{"compound": "adsorbate-free Ru (0001) facet", "system": "surface Ru atom (bonded to 9 Ru, and to C of the adsorbate; level with the adsorbate-free surface's top heavy atom; one of 3 alike) beside reacted SiMe3(OEt) (split into C4H11OSi (on Ru) and CH3 (on Ru)), at a coverage of 0.99/nm²", "method": "PBEsol ΔSCF on r2SCAN+rVV10 geometries", "remark": "its lab check passed, but had no case like this; other products may be lower", "Ru 3d5/2 XPS peak position on a Fermi-referenced binding-energy scale calibrated with one measured line [eV]": 279.75, "ruthenium 3d5/2 core-electron binding energy shift (ΔCEBE) from the same level in the substrate [eV]": -0.24}